According to hybrid DFT (HSE06), CdZn2HgSe3Te (#8) has an effective mass of electrons of 0.09 m₀.